Simulation summary

Ba2CoAuN (P4/mmm) (4.5 GPa) was studied in PBEsol, where its lowest Γ-point phonon frequency excluding acoustic modes (imaginary reported as negative) equals 17.78 cm-1.
ordered AgGa0.5In0.5O2 (P-3m1) was studied in PBEsol, where its lowest Γ-point phonon frequency excluding acoustic modes (imaginary reported as negative) equals 28.29 cm-1, its isotropic average of the lattice thermal conductivity tensor at room temperature equals 12.95 W m⁻¹ K⁻¹, its κL (⊥ c, 300 K) equals 11.10 W m⁻¹ K⁻¹, its c-axis phonon thermal conductivity κph at room temperature equals 16.65 W m⁻¹ K⁻¹ and its orientation-averaged phonon thermal conductivity at room temperature for isotopically pure material equals 13.03 W m⁻¹ K⁻¹.
Within HSE06, MoNi2 (Immm) (with the lattice vectors of MoPt2) is found to have a lowest Γ-point phonon frequency excluding acoustic modes (imaginary reported as negative) of 91.78 cm-1.
Cu3Ir4Ge2 (P-3m1) (on the lattice of Cu3Co4Ge2) was studied in MACE-MPA-0 (machine-learned potential), where its lowest Γ-point phonon frequency excluding acoustic modes (imaginary reported as negative) equals 100.2 cm-1.